First-principles data

According to GGA-PBEsol, copper gallium ditelluride (R3m) has a cell length a of 4.250 angstrom and a unit-cell edge length c of 20.64 angstrom.

At the r²SCAN level, a nanosheet of ordered W$_{0.5}$Mo$_{0.5}$Se$_2$ (Pmma) (2 layers) shows an IP of 5.20 eV.

According to LDA+U, zincblende zinc monoselenide (110) (F-43m) (4.1 Å film) has an IP of 6.23 eV. Measurements on it find an ionisation energy of 6.82 eV ((110) face, photothreshold).

According to PBE+D3(BJ), L12 lanthanum tristannide (Pm-3m) has a mean density of states in a window of roughly ±0.4 eV centred on E$_F$ of 0.583 states/eV per atom.

According to DFT-LDA, a nanosheet of 2H-stannic sulfide (2 layers) has an electron affinity (EA) of 5.40 eV. As measured, SnS2 (P-3m1) has an electron affinity of 4.24 eV.

According to optB86b-vdW+U, zinc tin trioxide (100) (C2/m) (12.6 Å film) (remark: doubtful: it includes the strain energy of another functional's geometry) has a γ$_{surf}$ of 0.88 J/m2.

According to GGA-PBEsol, a neutral Li interstitial in rock-salt NaCl (Fm-3m) (32-atom cell) has a maximum displacement of a host atom from its unrelaxed position of 0.364 angstrom.

According to r²SCAN, Sb on the Cd site (Sb$_{Cd}$) in a sheet of cadmium dichloride (8.33% Sb) has a calculated max. energy gap near E$_F$ of 2.975 eV and a calculated energy of the lowest unoccupied state relative to the highest occupied state of 1.042 eV.

At the rVV10 level, a neutral Te monovacancy (V$_{Te}$) (site 1 of 8) in ordered Hf$_{0.5}$Ti$_{0.5}$GeTe$_4$ (Cm) (36-atom cell, from the pure elements) shows an energy of formation of 1.75 eV.

According to DFT-LDA, titanium(IV) oxide (10-11) (P3$_1$21) (7.8 Å film) has an electron affinity (EA) of 5.00 eV. Experiment gives TiO2 (rutile, P42/mnm) an electron affinity of 4 eV.

At the r²SCAN level, Sc (Fm-3m) shows a mean density of states in a window of roughly ±0.4 eV centred on E$_F$ of 1.807 states/eV per atom, a Voigt–Reuss–Hill shear modulus of 17.81 GPa, an isotropic Young's modulus in the Voigt–Reuss–Hill (VRH) scheme of 47.85 GPa, an elastic stiffness constant C$_{11}$ of 61.61 GPa, an elastic stiffness constant C$_{12}$ of 45.65 GPa and an elastic stiffness constant C$_{44}$ of 30.22 GPa. Measurements on Sc (P63/mmc) find a Young's modulus of 75.5 GPa (296 K, low reliability). Measurements on Sc (hexagonal, P63/mmc) find a shear modulus of 29.1 GPa.

According to HSE06@PBE, neutral Si on the Sn site (Si$_{Sn}$) (site 2 of 3) in ordered Sn$_{1.5}$Ge$_{0.5}$SiN$_4$ (Pm) (28-atom cell) has a calculated max. energy gap near E$_F$ of 2.746 eV and a calculated energy of the lowest unoccupied state relative to the highest occupied state of 2.746 eV.

At the SevenNet-l3i5 (machine-learned potential) level, Hg$_5$ZnSe$_3$Te$_3$ (Cm) shows a ΔE$_f$ of -0.23 eV atom⁻¹.

At the r²SCAN level, Ge on the Ga site (Ge$_{Ga}$) (site 3 of 3) in ordered Ga$_{0.75}$Al$_{0.25}$As$_{0.5}$P$_{0.5}$ (P1) (1 in 12) shows a calculated max. energy gap near E$_F$ of 1.415 eV and a calculated energy of the lowest unoccupied state relative to the highest occupied state of 0.000 eV.

According to PET-MAD-S 1.6 (machine-learned potential), Si$_2$CGe (R3m) has a cell volume per atom of 15.1 A^3/atom.

According to GGA-PBE, Si$_3$GeSn$_2$ (Imm2) (remark: doubtful: it includes the strain energy of another functional's geometry) has a ΔE$_f$ of 0.13 eV atom⁻¹.

At the PW91 level, β-moly disilicide (0001) (8.8 Å film) (remark: doubtful: it includes the strain energy of another functional's geometry) shows a γ$_{surf}$ of 1.97 J/m2.

According to GGA-PBEsol, a neutral P-on-In antisite in InAl2P3 (P3m1) (under -2.4% of biaxial strain in the (0001) plane ({111} on the underlying cubic axes), 24-atom cell, from the pure elements) has an energy of formation of 1.40 eV.

According to GGA-PBE, a neutral Ge vacancy in Mg2GeSiO6 (R3) (40-atom cell) has a net μ$_{spin}$ per cell of 4 Bohr magnetons and a maximum local spin moment of 0.458 Bohr magnetons.

According to DFT-LDA, a nanosheet of TiSTe (P3m1) (1 layer) (remark: doubtful) has a vacuum work function of 4.93 eV.

According to AM05, Si3GeO8 (P3) (remark: doubtful: it includes the strain energy of another functional's geometry) has an excess enthalpy over a mechanical mixture of P6322 SiO$_2$ and P6322 GeO$_2$ of 5.861 meV/atom.

At the PBE0 level, vanadium on the Mo site in ordered W$_{0.5}$Mo$_{0.5}$O$_3$ (P4mm) (1 in 4) (remark: doubtful: the k-mesh, or the interpolation on it, may be too coarse) shows a net μ$_{spin}$ per cell of 0.500 Bohr magnetons and a maximum local spin moment of 0.128 Bohr magnetons.

At the HSE06@PBE level, the (11-20) surface of Ga2AlPAs2 (P3m1) (10.0 Å film) shows an electron affinity (EA) of 4.08 eV.

According to GGA-PBEsol, the (100) surface of TiW (Cmmm) (4.7 Å film) has an average distance from each atom to its closest neighbor of 2.606 angstrom, a slab thickness d between the centres of the outermost atoms of 2.988 angstrom and a shortest nearest-neighbor distance of 2.566 angstrom.

According to PBE+D3(BJ), gallium monophosphide (11-20) (R-3m) (7.8 Å film) has a γ$_{surf}$ of 1.04 J/m2. In experiments on GaP (F-43m), the surface energy is 1.5 J/m² (single crystal, (110) face, indentation bend fracture).

At the PBE+D3(BJ) level, NbSSe (P6$_3$mc) shows a cell length a of 3.361 angstrom, a unit-cell edge length c of 12.30 angstrom, a D$_{calc}$ of 5.631 g/cm^3, an average distance from each atom to its closest neighbor of 2.507 angstrom and an average interlayer spacing of 6.148 angstrom.

According to PET-OMat-S (machine-learned potential), MoW2O9 (Cmmm) has a maximum zone-centre vibrational frequency of the computational cell of 933.9 1/cm.

According to GGA-PBEsol, CoNi$_2$Si$_6$ (Immm) has a cell length a of 3.786 angstrom, a lattice parameter b of 5.360 angstrom, a unit-cell edge length c of 11.35 angstrom, a D$_{calc}$ of 4.974 g/cm^3, an average distance from each atom to its closest neighbor of 2.307 angstrom and a shortest nearest-neighbor distance of 2.301 angstrom.

At the r²SCAN level, In$_6$Te$_5$S (Cm) (remark: doubtful: it includes the strain energy of another functional's geometry) shows a ΔE$_f$ of -0.43 eV atom⁻¹.

According to rev-vdW-DF2, Sb substituting for Se (site 5 of 7) in Mo4SSe7 (Pm) (1 in 14) (remark: doubtful: the moment doesn't fit the electron count, so bands are partly filled on this k-mesh) has a net μ$_{spin}$ per cell of 0.864 Bohr magnetons and a maximum local spin moment of 0.110 Bohr magnetons.

At the GGA-PBEsol level, the (001) surface of MnP-type NiSi (Pnma) (11.2 Å film) shows a mean density of states in a window of roughly ±0.2 eV centred on E$_F$ of 0.388 states/eV per atom.

According to PBE+D3, neutral S on the Se site (S$_{Se}$) in ordered ZnS$_{0.5}$Se$_{0.5}$ (P-4m2) (32-atom cell, from the pure elements) (remark: doubtful: it includes the strain energy of another functional's geometry) has an energy of formation of -0.72 eV.